DFT results

Eu replacing La in double perovskite La2MgGeO6 (1 out of 6) was studied in DSH, where its calculated ε(lowest unoccupied) − ε(highest occupied) equals 6.949 eV, its net spin magnetic moment per cell equals 6 μB and its largest atomic spin magnetic moment equals 5.995 μB.